Simulation summary

trigonal Ta₂Mg₄Se₉ (P3̄c1, trigonal) by DFT-PBEsol -> calculated maximum gap around the Fermi energy 0.432 eV, calculated E_LUMO − E_HOMO 0.432 eV
tetragonal SnPb₄S₄Se (I4mm, tetragonal) by r²SCAN+rVV10 -> directionally averaged hole effective mass (harmonic mean) 0.202 m0
monoclinic MoTi₃Si₂C₆ (C2, monoclinic), (100) face, 4.8 Å film by DFT-PBEsol -> surface energy per unit area 1.66 J m⁻²
monoclinic AlGaIn₅N₇ (Cm, monoclinic), substitutional Si on the N site (site 2 of 7), 1 in 21 by SevenNet-0 (machine-learned potential) -> substitutional energy 2.69 eV
monoclinic In₅P₂As₃ (Cm, monoclinic), substitutional Se on the P site (site 2 of 2), 1 in 6 by PET-OMAD-S (machine-learned potential) -> substitutional energy -0.47 eV
rocksalt HfN, (001) face, 9.0 Å film by DFT-PBEsol -> DOS near EF (about ±0.2 eV) 0.438 states/eV per atom
In2Ga2P2SbAs (Pm) by PET-MAD-S 1.6+D3(BJ) (machine-learned potential) -> bulk modulus B 63 GPa
monoclinic TiHg₄GeSe₈ (C2, monoclinic) by DFT (LDA) -> formation energy per atom -0.35 eV per atom